DFT results

Within r2SCAN+SOC, triclinic ordered PtI1.25Br0.75 [#1] (remark: doubtful) is found to have a hole mass (harmonic mean over directions) of 2.693 m_e. monoclinic MgCu2SiO3Se [#8] was studied in PBEsol, where its volume equals 14 Å³ per atom. Within r2SCAN, tetragonal scheelite BiVO4 [#88] is found to have a lowest optical phonon at the zone centre (negative if imaginary) of 55.49 cm⁻¹. Within r2SCAN, WGe2 [I4/mmm] (-0.5% uniaxial strain along [110]) (remark: without LO-TO splitting) is found to have a highest zone-center phonon frequency of 272 cm⁻¹. rock-salt CaO ([110] axis strained by +3%, remaining dimensions unchanged) was studied in r2SCAN, where its mean distance to the nearest neighbour equals 2.405 Å, its shortest distance from Ca to its first shell of neighbours equals 2.405 Å and its longest distance from Ca to its first shell of neighbours equals 2.441 Å. Within r2SCAN, hexagonal TiCoGe [#189] ((0001) plane strained biaxially by +2.4%) (remark: doubtful: the cells may be in different spin or electronic states, so their differences needn't come from the stated change) is found to have a density of states within about 0.2 eV of the Fermi level of 0.570 states/eV per atom, a spin polarisation near the Fermi level of -17.29 %, a largest spin moment on one atom of 1.226 μB, an energy relative to the unstrained cell of -7.386 meV/atom and a mean in-plane stress, positive in tension of -1.001 GPa. Within PBEsol, rhombohedral In7N3Sb4 [#146] is found to have a lowest optical phonon at the zone centre (negative if imaginary) of 39.46 cm⁻¹. trigonal Pt3Au2 [#164] was studied in PET-OMAD-S (machine-learned potential) (remark: without LO-TO splitting), where its highest zone-center phonon frequency equals 164 cm⁻¹.